TASK run on regular Ga atom (as a self-trapping site) near the interface of amorphous Al2O3 on amorphous InGa3Zn2O8, 4.1 Å into the amorphous InGa3Zn2O8 from interface 1, at a site bonded to 4 O (remark: one site in one model; shallow levels aren't counted) finished: q for E_VBM ≤ EF ≤ E_CBM in a-InGa3Zn2O8 = 0.00 e